First-principles data

Task: estimate the DFT (PBEsol) result for TaMoN in P4/nmm.
Answer: density of states within about 0.2 eV of the Fermi level 0.253 states/eV per atom